Task: estimate the DFT (r2SCAN) result for tetragonal Ca2 La1 Pd1 Sr1 (space group P4/mmm, tetragonal).
Answer: imaginary part of the interband dielectric function at 0.5 eV 57, imaginary part of the interband dielectric function at 0.75 eV 35, imaginary part of the interband dielectric function at 1 eV 23, imaginary part of the interband dielectric function at 1.25 eV 23, imaginary part of the interband dielectric function at 1.5 eV 19 and imaginary part of the interband dielectric function at 2 eV 9.5

Task: estimate the r2SCAN shifted to the HSE06 gap result for monoclinic Cr1 Li4 O5 (space group C2/c, monoclinic).
Answer: calculated absorption edge offset above Eg 0.10 eV, threshold energy for direct absorption of 10 per micrometer 2.79 eV, direct absorption coefficient at 589 nm 0.00 per μm and photovoltaic efficiency limit of a 0.5 μm film from direct optical transitions 9.1 %

Task: estimate the DFT (r2SCAN) result for cubic Ca1 Pd2 Y1 (space group Fm3̄m, cubic).
Answer: imaginary part of the interband dielectric function at 3 eV 5.9 and imaginary part of the interband dielectric function at 5 eV 6.3

Task: estimate the DFT (r2SCAN) result for tetragonal Co1 Ru1 Sc1 Ti1 (space group P4mm, tetragonal).
Answer: ε′(633 nm) 12 and imaginary part of the dielectric constant at a wavelength of 633 nm 22